DFT results

| Crystal | Symmetry | Case | Functional | Remark | Result |
|---|---|---|---|---|---|
| α-cristobalite SiO2(101) with 4.9 single silanols per nm² | - | reaction O-SiH3* + O → O-SiH2* + OH (hydrogen abstraction by a radical; following O-H* + SiH3(NiPr2) → O-SiH3* + HNiPr2; the grafted Si is bonded to one O of the surface), 1.63 nm² cell | rev-vdW-DF2//r2SCAN+rVV10 | not checked against measurements | ΔE from infinitely separated reactants to infinitely separated products -0.67 eV; energy change on going from infinitely separated reactants to surface-bound products, before any desorb -1.24 eV; desorption energy E_des of the gaseous product 0.56 eV |
| interstitially incorporated Zr in amorphous Hf41Si11N48 | - | largest-void insertion with ionic relaxation, mean of the per-site values | PBEsol on r2SCAN geometries | the same calculation in r2SCAN missed its lab check; a learned potential made the glass; some hops end in hardly any well; single hops understate the barrier to diffusion | lowest single-hop migration barrier 1.31 eV; solution energy at the saddle point of the lowest-barrier hop, relative to bulk Zr 0.78 eV |
| clean (010)-oriented β-Ga2O3 slab | - | reaction GaCl3* + NMe3(g) → GaCl3(NMe3)* at a top Ga atom (originally bonded to 3 O), surface unit cell of 1.37 nm² | RPBE//r2SCAN+rVV10 | not checked against measurements; a state may be metastable; the surface is metastable, as it has a lower form | energy change on ligand uptake 0.06 eV |
| amorphous In-Ga-O with In:Ga = 3:1 | - | In atom (bonded to 6 O; 3.89 Å from the defect) at an O vacancy holding two H (charge 0; as two H on metals; the missing O was bonded to 3 In and 1 Ga; nearest metals Ga at 2.1 Å, In at 2.2 Å, In at 2.2 Å, In at 2.3 Å and In at 3.6 Å) | LAK on r2SCAN geometries | such values missed their lab check, which had only other elements; a learned potential made the glass | ¹¹⁵In NQCC (C_Q) 100 MHz |
| gas-phase reaction LaCp2(SiMe3) → LaCp2 + SiMe3 | - | - | a collision-limit estimate on ωB97M-V//PBE0-D3(BJ) | not checked against measurements | upper limit of log10 k∞ (k∞ in s⁻¹) at 200 °C -6.4; upper limit of log10 k∞ (k∞ in s⁻¹) at 300 °C -1.8; upper limit of log10 k∞ (k∞ in s⁻¹) at 400 °C 1.5 |
| gas-phase silylation Ti(N(CH3)2)2Cl2 + Si2H6 → Ti(N(CH3)2)2(SiH3)Cl + SiH3Cl | - | - | ωB97X-D3(BJ) | - | reacting Ti-Cl bond length in reactant 1 2.23 Å; MBO(Ti–Cl) for the reacting bond in the first reactant 1.03; q_Hirshfeld(Ti) in the first reactant 0.45 e; interatomic distance of the second reactant's Si–Si bond involved in the reaction 2.33 Å; Si-Si Mayer bond order (reacting bond, second reactant) 0.95; Hirshfeld partial charge on Si at the reaction site of the second reactant 0.2 e |
| atomic nitrogen on Mo(100) | - | N areal density 1.3 nm⁻², minimum-energy site | RPBE on rescaled rev-vdW-DF2 geometries | the same calculation in rev-vdW-DF2 missed its lab check on pure metals; run without spin, though it may be magnetic | N chemisorption energy (gas ref. NH3 − 3/2 H2, exothermic negative) -1.08 eV |
| Si(111), with one H on each top Si atom | - | band of the rock of CH3 bonded to Si (the higher in wavenumber of 2 such; 3 modes per cell) at the reacting site after the step Si-H* + SiMe3(NMe2) → Si-SiMe3* + HNMe2, 1.2 nm² cell | r2SCAN+rVV10 | not checked against measurements; the product may have lower forms | out-of-plane IR intensity per cell 72 km/mol |
| the reactant complex of the gas-phase ligand exchange NiCl2 + Al(C2H5)3 → Ni(C2H5)Cl + Al(C2H5)2Cl | - | triplet | ωB97M-V//ωB97X-D3(BJ) | not checked against measurements | H(298 K) − ΣH(free reactants, 298 K) -30.6 kJ mol⁻¹ |
| reactant-side complex in the gas-phase protolytic ligand exchange In(CH3)3 + CH3CH(CH3)OH → In(CH3CH(CH3)O)(CH3)2 + CH4 | - | S = 0 | ωB97M-V//ωB97X-D3(BJ) | not checked against measurements | H(298 K) − ΣH(free reactants, 298 K) -53.2 kJ mol⁻¹ |
| aqueous-phase reaction of H3PO4 with Hf(OH)(OSiH3)3 to form P(O)(OH)2(OHf(OH)(OSiH3)2) and SiH3(OH) | - | solutes in molecular (undissociated) form, 1 M in pure water, implicit solvation only | LC-ωPBE-D3(BJ)/SMD//B3LYP-D4 | checked against only a few measurements | ΔG of reaction (25 °C) -7.8 kJ mol⁻¹ |
| OsSi (osmium monosilicide) | Pm-3m | freestanding (111) thin film (t = 1.1 nm), 13 atomic layers thick, Si-terminated top and bottom, current in the [10-1] direction at 300 K | PBEsol on rescaled r2SCAN geometries | not checked against measurements | width-normalised Sharvin conductance G_Sh/W 8.74 G₀/nm; ballistic conductance per unit cross-sectional area 0.614 ×10¹⁵ S/m²; (G_bal/A)/(G_bal/A)_bulk 1.31; conductivity relative to bulk at the same constant relaxation time 0.913 |
| polar orthorhombic (Pca21) Hf0.5Zr0.5O2 with Sr on 3.12% of the cation sites and W on 3.12% of the cation sites | - | cell and ions relaxed to zero stress, single Hf15Zr15SrWO64 SQS cell | r2SCAN+rVV10 | not checked against measurements | arithmetic mean of the Voigt and Reuss bulk moduli 201 GPa; Hill-averaged shear modulus 107 GPa |
| reaction AlH3(N(CH3)3)* → AlH2(N(CH3)3)* + H* on Al-terminated θ-CuAl2(001) precovered with 21.9 Cu per nm² | - | 1.46 nm² surface supercell | r2SCAN+rVV10//rev-vdW-DF2 | the same calculation in rev-vdW-DF2 missed its lab check on clean surfaces' barriers; the layer has a lower arrangement that the search missed; the surface itself rearranges; counts from the reactant's rearranged layer; the layer is metastable | transition-state destabilisation relative to the clean surface, both energies referenced to the gas (positive = less stable) -1.70 eV |
| ordered GeSe0.75S0.25 | P-1 | P(i) center, chemically ordered alloy | hybrid DFT (HSE06) | a lower state may be missing; this method missed its lab check | charge-state transition level (+/-) referenced to the VBM 0.19 eV; charge-state transition level (+/-) under the CBM 1.27 eV |
| Pt(MeCp)Me3 adsorbed on Ge(100)-(2×1), with one Cl on each dimer atom | - | molecular adsorption, coverage 0.78 nm⁻² | ωB97M-V//r2SCAN+rVV10 | not checked against measurements | E_slab+ads − E_slab − E_ads,free -0.56 eV |